Simulation summary

crystal, space group, case, theory, result, experiment
Pt3Se4Te2, P-3m1, "neutral Te interstitial, 36-atom cell", PBE+D3(BJ), density of states N(E) averaged over approximately E_F ± 0.4 eV 0.340 states/eV per atom, -
HfSiO4, No. 141, -, HSE06@PBE, "computed direct gap E_g,dir 7.627 eV", -
HfTi2N3 (hafnium titanium nitride), No. 139, "(110) facet, t_film = 4.3 Å", PBEsol, nearest-neighbor distance averaged over all atoms 2.076 Å; film thickness t from the outermost nuclear positions 2.267 Å; minimum nearest-neighbour distance 2.059 Å, -
wurtzite ZnS, -, "(11-20) facet, t_film = 5.7 Å", PBE, electron affinity 3.33 eV, "ZnS (zincblende, F-43m): electron affinity 3.9 eV"
Ga4AlP4Sb, No. 8, -, PBEsol, m_h* (harmonic average over directions) 0.290 m_e, -
MgZnSe2, R3m, -, vdW-DF-cx+U, m_h* (harmonic average over directions) 0.348 m_e, -
Sn3GeO8, No. 12, "neutral vacant tin site (site 2 of 2), 36 atoms per supercell", PBEsol, net spin magnetisation per cell 3.93 μB; highest spin moment of any atom 0.482 μB, -
LiGd3Ag4 intermetallic, No. 229, -, PET-OMat-S (machine-learned potential), cell volume per atom 23.9 A^3/atom, -
HfSiC2, No. 156, -, PBEsol, unit cell dimension a 3.305 Å; cell parameter along the c axis 10.95 Å; volumetric mass density 7.391 g/cm^3; nearest-neighbor distance averaged over all atoms 1.972 Å; minimum nearest-neighbour distance 1.849 Å, -
Mg3La, Fm-3m, "(110) surface, 7.9 Å film", PBEsol, electron work function 3.61 eV, -
Fe2Ni intermetallic, No. 164, "(0001) facet, t_film = 4.8 Å", MACE-MPA-0 (machine-learned potential), surface energy per unit area 2.30 J/m², -
zinc-blende SiGe, F-43m, "(110) surface, 7.9 Å film, hydrogen-capped", PBE, slab thickness between the outermost non-H nuclei 5.868 Å; minimum interatomic distance excluding H atoms 2.403 Å, -